With r²SCAN, we obtain for a Zn atom (with a share of the trapped electrons; neighbours O at 1.92 and 1.98 Å; nearest metal Zn at 2.40 Å; 2.07 Å from the defect) at an O vacancy holding one H (charge -1; as H on metal; the missing O was bonded to 1 In and 3 Zn; nearest metals Zn at 1.9 Å, Zn at 2.1 Å, In at 2.3 Å, Zn at 2.4 Å and Zn at 2.8 Å) in amorphous indium zinc oxide with an atomic In:Zn ratio of 1:2 (remark: such values missed their lab check; a learned potential made the glass; it may ionize in a larger cell; metals trap two of the electrons, and in HSE06 such forms are almost never as stable as charge +1) a nuclear quadrupole coupling constant C_Q of ⁶⁷Zn of 44.9 MHz and a quadrupolar asymmetry of 0.31.
With r²SCAN, we obtain for O-vacancy defect near the interface between GeO$_2$ and Ge(110) (d = 0.6 Å from interface 1 into a-GeO$_2$, local coordination 2 × Ge) (remark: one site in one model; shallow levels aren't counted) a stable charge state throughout the Ge band gap of 0.00 e.
With TASK on r2SCAN+rVV10 geometries, we obtain for HfS$_2$ (P-3m1) with 2.08% of the Hf sites occupied by Re (3.1×10²⁰ cm⁻³) (layered bulk crystal, periodic neutral dopants, pristine r2SCAN+rVV10 cell, no SOC) (remark: not checked against measurements; other states lie between the host-like edges) a theoretical change in the gap between the host-like VBM and CBM on doping of -0.045 eV.
Calculations on an O atom (bonded to 3 In and 1 Zn at 2.08 to 2.19 Å) in amorphous indium zinc oxide with an atomic In:Zn ratio of 2:1 (pristine, quenched model 5) with LAK on r2SCAN geometries (remark: such values missed their lab check; a learned potential made the glass) yield a ¹⁷O NMR quadrupolar coupling parameter C_Q of -3.25 MHz.
Calculations on a Zn atom (bonded to 4 O; 2.93 Å from the defect) at an O vacancy holding one H (charge +1; as H on metal; the missing O was bonded to 4 Zn; nearest metals Zn at 1.6 Å, Zn at 2.0 Å, Zn at 2.1 Å, Zn at 2.9 Å and Zn at 3.5 Å) in amorphous Ga-Zn oxide (Ga:Zn = 1:5) with r²SCAN (remark: such values missed their lab check; a learned potential made the glass) yield a nuclear quadrupole coupling constant C_Q of ⁶⁷Zn of 23.3 MHz and a quadrupolar asymmetry of 0.46.
With ωB97M-V/SMD//B3LYP-D4 with 12 explicit outer waters plus a DLPNO-CCSD(T) correction found without them, we obtain for [Pd(C$_2$H$_7$NO)(H$_2$O)$_2$]²⁺(aq) ⇌ [Pd(C$_2$H$_6$NO)(H$_2$O)$_2$]⁺(aq) + H⁺(aq) (ligand, in any protonation state: ethanolamine) (remark: the same calculation in ωB97M-V/SMD missed its lab check; the method's mean absolute error on like measurements is 1.9 log units) an acidity constant pK_a at 25 °C of -0.6.
Calculations on C on Al's site next to Ga on Al's site in α-Al2O3 (space group R-3c) (charge 0, spin 1/2, about C1 symmetry, nucleus: C with 3 O at 1.38 to 1.39 Å, part of the defect and with the most spin) with r2SCAN on HSE06 geometries (remark: this charge is never the stable one; in a test radical the isotropic part was over 25% off the all-electron value) yield an isotropic ¹³C hyperfine coupling constant of 423 MHz and a b(¹³C) (where A∥ = a + 2b) of 83.3 MHz.
Calculations on Ir(cyclo-CH$_2$CHCHCHCHCH)* → Ir* + cyclo-CH$_2$CHCHCHCHCH* on Ir(100) with RPBE//rev-vdW-DF2 (remark: this method puts whole depositions too far uphill) yield a reaction energy E$_{rxn}$, non-interacting separate adsorbates of 0.01 eV.
Calculations on a gain peak (mostly the antisymmetric C-H stretch of CH3 bonded to N; the highest in wavenumber of 4 such) in the infrared difference spectrum (after less before, reacting groups only, field normal to the surface, 20 cm-1 line width) of the step Hf(NMe2)4 → Hf(NMe2)3* + NMe2* on bare AlN(10$\bar{1}$0) surface (in-plane cell area of 0.9 nm²) with r2SCAN+rVV10 (remark: the product may have lower forms) yield a harmonic frequency ω of 3059 cm⁻¹.
Calculations on a Mg–vacancy defect pair (MgZr–VO) in monoclinic zirconia (space group P2$_1$/c, no. 14) (charge -1, spin 1/2, on the O site with 3 Zr at a mean 2.09 Å, about C1 symmetry, nucleus: Zr with 7 O at 2.06 to 2.27 Å, 3.4 Å from the atom with the most spin) with HSE06 (remark: hardly checked against measurements for such a metal; much of the isotropic part may be the PAW potential's error; the isotropic part is numerically unsure by about 3 MHz; the orbital term is left out, and may be large; the isotropic part lacks core polarization) yield a ⁹¹Zr isotropic hyperfine coupling constant of -9.88 MHz.
Calculations on Ba-doped polar orthorhombic Hf$_{0.5}$Zr$_{0.5}$O$_2$ (Pca2₁) with Ba on 3.12% of cation sites and charge-compensating vacancies on 1.56% of O sites ((001) thin film, in-plane biaxial strain -2%, one Zr$_{16}$Hf$_{15}$BaO$_{63}$ quasirandom supercell, homogeneous ferroelectric switching along the polar/spacer layer-exchange path) with LDA (remark: not checked against measurements) yield a barrier height for polarization switching of 71.0 meV per formula unit, an energy difference between the reversed and initial states at fixed dopant positions of 38.1 meV per formula unit and a switched charge density along c divided by two (P$_s$) of 57.0 μC/cm².
With PW6B95-D3(BJ)//ωB97X-D3(BJ), we obtain for the ligand redistribution B(CH$_2$CH$_3$)(CH$_3$)$_2$(g) + Zn(C$_2$H$_5$)$_2$(g) → B(CH$_2$CH$_3$)$_2$(CH$_3$)(g) + Zn(C$_2$H$_5$)(CH$_3$)(g) (remark: not checked against measurements) a H(products) − H(reactants) at 298 K of -11.7 kJ/mol.